Calculated properties

[PBEsol] ordered Sr2InAu3Sn3.5Ge0.5 in I-42m, tetragonal (remark: doubtful: the cell and its end members may not have kept one structure): energy of mixing from Sr2InAu3Sn4 and Sr2InAu3Ge4 in the P-4m2 structure = 8.973 meV/atom